According to DFT-HSE06, the GaInSb2(110) surface (space group No. 122) (Sb termination above InGa, from the bulk band edges) has an ionization potential of 4.80 eV.

At the DFT-r2SCAN level, the (110) surface of Ag2MgGeS4 (space group Pmn21) (ending in Mg over S, from the bulk band edges) shows an ionization potential of 5.62 eV.

At the DFT-r2SCAN level, the Ga2ZnGeN4(110) surface (space group No. 121) (ZnGeN2 termination above N, from the bulk band edges) shows an ionization potential of 6.13 eV.

According to DFT-r2SCAN, the La2O2CN2(0001) surface (space group No. 164) (O termination above La, from the bulk band edges) has an ionization potential of 5.50 eV.

According to DFT-r2SCAN, the InPt2Hf2Sb(001) surface (space group No. 122) (Hf2InSb termination above 2 Pt, from the bulk band edges) has an ionization potential of 4.39 eV.

According to DFT-HSE06, the MgRbCl3(10-11) surface (space group No. 194) (Rb (out of RbCl) termination above RbCl3, RbCl and Mg, from the bulk band edges) has an ionization potential of 6.93 eV.

At the DFT-r2SCAN level, the AuLi3S2(011) surface (space group No. 72) (half a layer of Li termination above S, from the bulk band edges) shows an ionization potential of 5.23 eV.

According to DFT-r2SCAN, the NbPrNaKO5(001) surface (space group No. 129) (half a layer of K termination above O, from the bulk band edges) (remark: 4f levels left out) has an ionization potential of 4.38 eV.